Crystal & Case & Method & Remark & Transition-state energy relative to that on the clean surface, both referenced to the gas phase [eV] \\
\hline
O2* → 2O* step on Rh(111) precovered with methylcyclopentadienyl (MeCp) at 1.9 per nm² & lateral cell area: 1.57 nm² & RPBE//rev-vdW-DF2 & the clean surface's value is doubtful; the clean surface's cell may differ in width & -0.13 \\
SiH4(ad) → SiH3(ad) + H(ad) on Cp/Mo(110) (Cp precoverage 2.3 × 10¹⁴ cm⁻²) & lateral cell area: 1.75 nm² & RPBE//rev-vdW-DF2 & the clean surface's value is doubtful; the clean surface's cell may differ in width & 0.32 \\
reaction Ru(dmpd)2* → Ru(CH3C(CH)CHC(CH2)CH3)(dmpd)* + H* on Ru(10-15) precovered with 11.8 H per nm² & 1.69 nm² cell, dmpd: 2,4-dimethylpentadienyl & r²SCAN+rVV10//rev-vdW-DF2 & the same calculation in rev-vdW-DF2 missed its lab check on clean surfaces' barriers; it binds differently on the clean surface & 2.43 \\
the reaction HCOOH* → CHOH* + O* on Ir(111) precovered with 3.1 acac per nm² & 1.61 nm² cell, acac: acetylacetonate & RPBE//rev-vdW-DF2 & the layer has a lower arrangement that the search missed; counts from the reactant's rearranged layer; the top may be too high, as its layer is in a higher form than the reactant's; the search may have missed a lower arrangement of the layer; it binds differently on the clean surface; the clean surface's cell may differ in width & 1.67 \\